First-principles data

Ga4O3(BO3)2 in C2/m
functional: r2SCAN
mean electron mass: 0.44 electron masses

Hf5Co2Ir in I4/mcm
functional: r2SCAN
mean Bader basin volume (Hf): 15.3 Å³
mean Bader basin volume (Co): 18.5 Å³
mean Bader basin volume (Ir): 29.7 Å³

PtUSe4 in P2/m
functional: r2SCAN+rVV10
states at the Fermi level per eV per atom of its element (Pt 5d): 0.44
states at the Fermi level per eV per atom of its element (U 6d): 0.11
states at the Fermi level per eV per atom of its element (U 5f): 0.91
states at the Fermi level per eV per atom of its element (Se 4p): 0.23

monoclinic K₂NbI₈ in C2/m, no. 12
functional: r2SCAN+rVV10
field gradient Vzz (K): -1.71 ×10²¹ V/m²
field gradient's asymmetry (K): 0.88
quadrupole coupling size (K): 2.49 MHz
highest NQR line (K): 1.40 MHz
field gradient Vzz (Nb): 3.15 ×10²¹ V/m²
field gradient's asymmetry (Nb): 0.84

tetragonal TiCoIr₂ in P4/mmm, no. 123
functional: r2SCAN
electrons per atom (filled shells, Ti 3d): 2.9
band centre from the Fermi level (filled shells, Ti 3d): -2.70 eV
electrons per atom (filled shells, Co 3d): 7.7
band centre from the Fermi level (filled shells, Co 3d): -2.16 eV
electrons per atom (filled shells, Ir 5d): 8.0
band centre from the Fermi level (filled shells, Ir 5d): -3.25 eV

LaPdAg2In4 in R-3m
functional: r2SCAN
wavelength (dip in reflectance): 420 nm
reflectance (dip in reflectance): 55 %

CsAl(SO4)2 in P-3m1
functional: HSE06
computed band gap: 7.57 eV

hexagonal LaRhTl in P6̄2m, no. 189
functional: r2SCAN
unscreened plasma energy of free electrons: 3.20 eV
least unscreened plasma energy over polarisations: 2.78 eV
lowest plasmon: 10.01 eV
sunlight absorbed by an opaque piece: 43 %
daylight through a 10 nm film: 23 %
width of hyperbolic range: 0.00 eV

orthorhombic Y₃Ni₅Si in Imma, no. 74
functional: r2SCAN
permittivity at 633 nm (ε1): -3.7
permittivity at 633 nm (ε2): 17

NaAgPuCl6 in P-31c
functional: r2SCAN+U
sizes of spin moments (with spin-orbit coupling, Pu): 3.72 μB
net spin moment (with spin-orbit coupling): 3.86 μB per formula unit

ludwigite-type Ni₂GaO₂(BO₃)
functional: r2SCAN+U
field gradient Vzz (Ga): 5.70 ×10²¹ V/m²
field gradient's asymmetry (Ga): 0.81
quadrupole coupling size (Ga): 23.6 MHz
highest NQR line (Ga): 13.0 MHz
field gradient Vzz (B): 2.69 ×10²¹ V/m²
field gradient's asymmetry (B): 0.08

triclinic C₁₅H₁₀BrClO₂S in P1̄, no. 2
functional: r2SCAN+rVV10
energy above hull: 270 meV/atom
cohesive energy: 5.09 eV/atom
density: 1.80 g/cm³